{"compound": "BaSc2SnO6", "space_group": "P4/mmm", "method": "PBEsol", "V/N [Å³/atom]": 13.5}
{"compound": "ordered Zr0.5Ti0.5O2", "space_group": "Cmmm, #65", "system": "uniaxial ε_[001] = +3%, ε_⊥ = 0", "method": "LDA", "average nearest-neighbor distance ⟨d_NN⟩ [Å]": 1.990, "shortest Zr–neighbor distance in the first coordination shell [Å]": 2.085, "largest Zr–ligand distance in the first coordination shell [Å]": 2.094}